crystal, space group, case, method, remark, result, lab value
Sc2In3AlN6, P2/m, -, SevenNet-l3i5 (machine-learned potential), without LO-TO splitting, highest-frequency Γ mode without LO–TO splitting 622 cm-1, -
GaAlN2, P3m1, -, DFT (PBE), -, D_calc 4.623 g cm⁻³; nearest-neighbor distance averaged over all atoms 1.922 Å; unit-cell edge length a 3.172 Å; lattice constant c 5.143 Å; average of the 4 shortest interatomic distances from the N site 1.938 Å, -
Ni4GeSi3, R3, -, PW91, -, average DOS within approximately ±0.2 eV of the Fermi level 0.356 states/eV per atom, -
w-BN, -, -, mBJ, -, calculated VBM–CBM gap 6.7 eV, "BN (hexagonal, P63/mmc): band gap = 6.4 eV (approximate)"
VNbO4, P-421m, spins ferromagnetic, DFT (PBEsol), -, mean atomic volume 11 Å³ per atom, -
SnPb, Fm-3m, -, PET-OMAD-S (machine-learned potential), -, mean atomic volume 30 Å³ per atom, -
InGa2AlP4, P-4m2, +4.5% uniaxial strain along [001], DFT (PBEsol), -, minimum optical phonon frequency ω_min at the Γ point (imaginary modes negative) 69.14 cm-1, -
K4CdAs2, R-3m, -, PET-MAD-S 1.6 (machine-learned potential), -, bulk elastic modulus 16 GPa, -
MgZnSn2O6, R3, -, PBE+D3, -, CBM effective mass 0.22 m0, -
WSiC2, P63mc, +3% uniaxial strain along [11-20], CHGNet 0.3.0 (machine-learned potential), -, mean atomic volume 12 Å³ per atom, -
CdZnTe2, R3m, -1.2% biaxial strain in the (0001) plane, WC, -, calculated lowest direct bandgap 0.501 eV, -
TiSTe, -, "2D sheet, +3% uniaxial strain along a shortest lattice vector", r2SCAN meta-GGA, doubtful, average DOS within approximately ±0.2 eV of the Fermi level 0.238 states/eV per atom, -
InGa3Sb4, Pm, -, DFT (PBE), -, minimum optical phonon frequency ω_min at the Γ point (imaginary modes negative) 30.81 cm-1, -
RuNi, R-3m, +0.75% biaxial strain in the (0001) plane, DFT (PBE), -, unit-cell edge length a 2.639 Å; lattice constant c 12.56 Å; D_calc 10.50 g cm⁻³; nearest-neighbor distance averaged over all atoms 2.590 Å; smallest first-neighbour distance of ruthenium 2.590 Å; d_max from Ru to its first coordination shell 2.639 Å, -
CaMnTe2, C2/m, -2.25% uniaxial strain along [010], r2SCAN meta-GGA, -, net magnetic moment μ 0.0 Bohr magnetons per atom, -
LuTi5, P6/mmm, -, MACE-MPA-0 (machine-learned potential), doubtful: it relaxed to a cell whose proportions differ from the given one's by over 8%; without LO-TO splitting, highest-frequency Γ mode without LO–TO splitting 111 cm-1, -